Computed values

PBEsol gives GaAuS2 in P4/nmm, #129 (remark: doubtful) a density of electronic states g(E) within roughly 0.2 eV on either side of the Fermi level of 0.239 states/eV per atom.
PBE predicts that Co3NiSiPb in P3m1, #156 (uniaxial strain ∥ [0001]: -0.5%) has a density of electronic states g(E) within roughly 0.2 eV on either side of the Fermi level of 1.186 states/eV per atom, an electron spin polarization in an energy window around EF of -46.43 % and a maximum local spin moment of 0.898 μB.
PBEsol gives TiN in Fm-3m, #225 (constrained to the ScN lattice) a density of electronic states g(E) within roughly 0.2 eV on either side of the Fermi level of 0.531 states/eV per atom and a mean Fermi velocity ⟨vF⟩ of 5.917 10⁵ m/s.
rVV10 gives PtNbSe4 in P2/m, #10 a density of electronic states g(E) within roughly 0.2 eV on either side of the Fermi level of 0.623 states/eV per atom.
PBE gives Ni4HfCaSi4 in C2/m, #12 (uniaxial strain ∥ [100]: +2%) a density of electronic states g(E) within roughly 0.2 eV on either side of the Fermi level of 0.650 states/eV per atom.
LAK gives NbFeBa2O6 in P4/mmm, #123 (under biaxial strain of +1.6% in the (110) plane, other dimensions fixed) a density of electronic states g(E) within roughly 0.2 eV on either side of the Fermi level of 0.094 states/eV per atom, an electron spin polarization in an energy window around EF of -39.56 % and a maximum local spin moment of 4.103 μB.
PBE+D3 gives Cd2Ag4CS2 in P4/mmm, #123 (1.5 GPa) (remark: doubtful) a density of electronic states g(E) within roughly 0.2 eV on either side of the Fermi level of 0.370 states/eV per atom.
PBE predicts that Cu6CSe in P-6m2, #187 (12 GPa) has a density of electronic states g(E) within roughly 0.2 eV on either side of the Fermi level of 0.196 states/eV per atom.